Simulation summary

crystal  space group  case  theory  remark  result
In2 N5 Sc2 Y1  Cm, no. 8  -  DFT-PBEsol  -  static k value 50.6
Al2 Ge1 O6 Zr1  P3̄m1, no. 164  -  DFT-HSE06  doubtful: it includes the strain energy of another functional's geometry  formation energy from the elements -2.55 eV per atom
Al2S2Se  Imm2  -  MACE-MPA-0+D3(BJ) (machine-learned potential)  -  compression modulus 47 GPa
ordered Sc₀.₂₅Al₀.₇₅N  P3m1, no. 156  -3% biaxial strain in (0001), no Poisson relaxation  DD-r2SCANH  -  computed minimum direct band gap 4.715 eV
H6 Ir1 Mg1 Na1  F4̄3m, no. 216  -  DFT-r2SCAN  -  average electron effective mass 0.49 m_e
AuPS2  Cm  +1.6% uniaxial strain along [001]  rVV10  without LO-TO splitting  highest Γ-point phonon frequency 623 cm⁻¹
Al3BAs4  Amm2  -  DFT-PBEsol  -  formation energy from the elements -0.18 eV per atom
InFeF6  P-1  -1.5% uniaxial strain along [11-20]  PBEsol0  -  cell volume per atom 14.0 Å^3/atom
As1 Cl5 Rb2  I4mm, no. 107  -  DFT-PBEsol  -  formation energy from the elements -1.42 eV per atom
ordered FrCs₀.₅K₁.₅Cl₃  C2/m, no. 12  -  DFT-PBEsol  -  G_Hill 7.69 GPa; aggregate Young's modulus Y (VRH) 19.84 GPa; Poisson's ratio (Voigt–Reuss–Hill average) 0.289; vL (polycrystal) 2.733 km/s; polycrystalline shear wave velocity 1.488 km/s
Hg4 Se5 Te1 Zn2  P3m1, no. 156  +3% (101̄0) biaxial strain  PET-MAD-S 1.6 (machine-learned potential)  without LO-TO splitting  highest Γ-point phonon frequency 208 cm⁻¹
Ni4 W1  I4/mmm, no. 139  -  LAK  -  magnetic moment per atom 0.58 μB per atom